AlGa3Zn2O8 (R-3m, no. 166), sheared by +3.6% between the [1-100] and [0001] axes
functional: r2SCAN
remark: doubtful
direction-averaged hole mass mh (harmonic mean): 1.431 m0

Ag4SiGeS6 (Cm)
functional: PBEsol
direction-averaged hole mass mh (harmonic mean): 0.763 m0

SrLu2HfO6 (R-3), +2% biaxial strain in the (0001) plane, other dimensions held
functional: HSE06
remark: doubtful
direction-averaged hole mass mh (harmonic mean): 3.244 m0

CuLi2PS4 (I-42m, no. 121)
functional: PBEsol
direction-averaged hole mass mh (harmonic mean): 2.022 m0